crystal & symmetry & theory & result \\
\hline
CaMg2Pd & Cmcm & r²SCAN & stiffness matrix element C$_{44}$ 20.9 GPa; stiffness matrix element C$_{55}$ 29.6 GPa; stiffness matrix element C$_{66}$ 27.0 GPa \\
Mg$_{2}$Sn$_{3}$O$_{8}$ & C2/m & r²SCAN & stiffness matrix element C$_{46}$ -10.8 GPa \\
Y$_{2}$Ag$_{5}$Al$_{5}$ & Pmmm & r²SCAN & stiffness matrix element C$_{11}$ 197 GPa; stiffness matrix element C$_{12}$ 55.7 GPa; stiffness matrix element C$_{13}$ 65.4 GPa; stiffness matrix element C$_{22}$ 176 GPa; stiffness matrix element C$_{23}$ 56.0 GPa; stiffness matrix element C$_{33}$ 170 GPa \\
Hf$_{3}$TiZn$_{4}$ & P4/mmm & r²SCAN & stiffness matrix element C$_{11}$ 157 GPa; stiffness matrix element C$_{12}$ 102 GPa; stiffness matrix element C$_{13}$ 106 GPa; stiffness matrix element C$_{33}$ 160 GPa; stiffness matrix element C$_{44}$ 91.4 GPa; stiffness matrix element C$_{66}$ 94.8 GPa \\
Ta$_{3}$W & Pm$\bar{3}$n & r²SCAN & stiffness matrix element C$_{11}$ 303 GPa; stiffness matrix element C$_{12}$ 190 GPa; stiffness matrix element C$_{44}$ 21.9 GPa \\
Mg$_{4}$Ag$_{2}$In$_{5}$ & P2/m & r²SCAN & stiffness matrix element C$_{11}$ 86.4 GPa; stiffness matrix element C$_{12}$ 35.6 GPa; stiffness matrix element C$_{13}$ 43.6 GPa; stiffness matrix element C$_{22}$ 84.1 GPa; stiffness matrix element C$_{23}$ 32.3 GPa; stiffness matrix element C$_{33}$ 90.8 GPa \\
Sn$_{6}$Sb$_{2}$AsTe$_{3}$ & C2/m & r2SCAN+rVV10 & stiffness matrix element C$_{11}$ 84.7 GPa; stiffness matrix element C$_{12}$ 37.4 GPa; stiffness matrix element C$_{13}$ 45.1 GPa; stiffness matrix element C$_{22}$ 78.8 GPa; stiffness matrix element C$_{23}$ 45.2 GPa; stiffness matrix element C$_{33}$ 75.3 GPa \\
GaBi & P2$_{1}$/m & r2SCAN+rVV10 & stiffness matrix element C$_{46}$ -0.2 GPa \\